First-principles data

Crystal; Symmetry; Theory; Magnetization M [μB per atom]
Ta2CoRu; Fm-3m; r2SCAN; 0.56